Computed values

When Ir13AuRh2 in C2 (long dopant–dopant distance) is calculated with TM, the electronic density of states near the Fermi level (within about 0.4 eV) is 0.994 states/eV per atom.
When ordered Ga0.4Al0.6P0.8As0.2 in Imm2 is calculated with HSE, the calculated Eg (direct) is 2.293 eV.